Simulation summary

TaW2MoSe8 (tantalum tungsten molybdenum selenide) (No. 25), neutral tungsten-on-selenium antisite (site 1 of 4), 24-atom cell, from the pure elements by optB88-vdW (remark: doubtful: it includes the strain energy of another functional's geometry) => formation energy 4.09 eV
TaVC2 (R-3m), (11-20) surface, 6.2 Å film by BLYP => work function 3.64 eV
InBNP (No. 160) by PBE => lowest optical phonon at the zone centre (negative if imaginary) 141.5 cm⁻¹
intermetallic TaMo (0 1 0) surface (No. 65), 7.0 Å film by PBEsol => density of states within about 0.2 eV of the Fermi level 1.024 states/eV per atom
Hf3S3Te2Se (No. 12) by PBE+D3(BJ) => volume 24.3 Å³ per atom
ordered Ga0.2Al0.8P (No. 82) by PBEsol => bulk modulus 87 GPa
ScVSi2S2 (No. 99) by PBE => lattice constant a 3.451 Å, lattice constant c 7.777 Å
ordered Hf0.5Zr0.5O2 (1 1 0) surface (No. 88), 7.1 Å film by PBE (remark: doubtful: it includes the strain energy of another functional's geometry) => surface energy 1.02 J/m²
zinc blende FeN (No. 216) by vdW-DF-cx (remark: doubtful) => density of states within about 0.2 eV of the Fermi level 0.665 states/eV per atom, mean Fermi velocity 3.613 10⁵ m/s
TaVP2 (tantalum vanadium phosphide) (No. 44) by PET-OMat-S (machine-learned potential) => bulk modulus 177 GPa
ScAuGe (scandium gold germanide) (No. 186), neutral gold vacancy, 36-atom cell by r2SCAN => density of states within about 0.4 eV of the Fermi level 0.182 states/eV per atom
SnGeSi2O8 (P1), B substituting for Si (site 2 of 2), 1 in 4 by r2SCAN => net spin moment of the cell 1.001 μB, largest spin moment on one atom 0.511 μB
GaS, sheet by PBE => lattice constant a 3.646 Å, height between the outermost atoms 4.668 Å
CsCl-type ZnAu, neutral zinc vacancy, 32-atom cell by PBEsol => density of states within about 0.4 eV of the Fermi level 0.247 states/eV per atom
intermetallic Sc2Al (No. 194), gallium-on-aluminum substitution, 1 in 12 by MACE-MPA-0 (machine-learned potential) => substitution energy -0.43 eV
Bi2O2Se (I4/mmm), (101) surface, 3.7 Å film by PW91 => electron affinity 3.22 eV
ZrO2 (P42/nmc), (100) surface, 10.8 Å film by PBE => ionization energy 5.76 eV
Ni2PAs (C2/m) by PBEsol => lowest optical phonon at the zone centre (negative if imaginary) 64.46 cm⁻¹
monoclinic NaOH (No. 11), neutral native oxygen interstitial, 24-atom cell by PBE => largest shift of a host atom 0.300 Å
VTaSe4 (vanadium tantalum selenide) (No. 65) by WC (remark: doubtful: it includes the strain energy of another functional's geometry) => formation energy -0.58 eV per atom
ordered Hf0.25Ti0.75N (No. 12) by r2SCAN (remark: doubtful: it includes the strain energy of another functional's geometry) => formation energy -1.91 eV per atom
SnHgSe2 (Cm), sheet, 4 layers by PBE+D3 => electron affinity 4.82 eV
GaBSb2 (No. 160), silicon-on-antimony substitution (next to 3 B and 1 Ga), 1 in 14 by PBE (remark: doubtful: it includes the strain energy of another functional's geometry) => substitution energy 0.00 eV
In2Ga3AlN6 (P3m1), neutral In vacancy (site 1 of 2), 36-atom cell by PBE => net spin moment of the cell 3 μB, largest spin moment on one atom 0.541 μB
ordered In0.5Ga0.5Se0.5Te0.5 (No. 160), atomically thin sheet, 1 layer by LDA (remark: doubtful) => electron affinity 3.83 eV
1T-NiTe2 (P-3m1), neutral Ni-on-Te antisite, 27-atom cell by PBE => mean outward shift of the defect site's first shell of neighbours 0.261 Å, largest shift of a host atom 0.261 Å
Ti2BiAlO6 (R3) by PBE => magnetic moment 0.15 μB per atom
intermetallic RhPt (1 0 1) surface (No. 123), 11.3 Å film by PBE => work function 5.39 eV
L12 PtNi3 (1 1 1) surface (No. 221), 4.2 Å film by LDA => work function 5.30 eV
Ge (No. 164), neutral oxygen interstitial, 36-atom cell by PBEsol => largest shift of a host atom 0.413 Å
SrZrO2 (strontium zirconium oxide) (No. 160), (11-20) face, 5.4 Å film by PBE => electron affinity 1.68 eV
bcc Fe (1 1 1) surface (No. 229), 5.7 Å film by PBE => density of states within about 0.2 eV of the Fermi level 1.238 states/eV per atom, spin polarisation near the Fermi level -45.85 %, largest spin moment on one atom 2.851 μB